Calculated properties

r2SCAN with semicore states run on reduced-density amorphous InGaZnO4 (ρ = 5.24 g cm⁻³), In atom (bonded to 5 O at 2.07 to 2.36 Å), defect-free, quenched sample 5 (remark: such values missed their lab check, which had only other elements; a learned potential made the glass) finished: C_Q (e²qQ/h) of ¹¹⁵In = -176 MHz